tetragonal Be1 Se2 Zn1 in No. 115, temperature: 300 by HSE → lattice thermal cond. κ_latt ∥ c (T = 300 K, HSE06, Boltzmann eq.) 18.64 W m⁻¹ K⁻¹
tetragonal Ag2 Ge1 Mg1 Te4 in No. 82, temperature: 300 by HSE → lattice thermal cond. κ_latt ∥ c (T = 300 K, HSE06, Boltzmann eq.) 1.20 W m⁻¹ K⁻¹, HSE06 gain in phonon thermal conductivity at room temperature on removing isotope scattering 0.64 %
trigonal ordered Mg0.125Cd0.875O in No. 156, temperature: 300 by HSE → lattice thermal cond. κ_latt ∥ c (T = 300 K, HSE06, Boltzmann eq.) 11.71 W m⁻¹ K⁻¹
ferroelectric LiNbO3 in No. 161, temperature: 300 by HSE → lattice thermal cond. κ_latt ∥ c (T = 300 K, HSE06, Boltzmann eq.) 4.93 W m⁻¹ K⁻¹; vs experiment: thermal conductivity = 4.4 W/(m K) (single crystal, along c, 300 K)